DFT results

With r2SCAN+rVV10, we obtain for karrooite (Ti2MgO5) (Cmcm, No. 63) a net moment of 0.00 μB/atom. Calculations on monoclinic WSnScBaO5N (Cm, No. 8) with DFT (r2SCAN) yield a net moment of 0.00 μB/atom. Calculations on RhVO4 (I41md) with DFT (r2SCAN) yield a net moment of 0.00 μB/atom. Calculations on hexagonal RhRbTe2 (P63/mmc, No. 194) with r2SCAN+rVV10 yield a net moment of 0.00 μB/atom.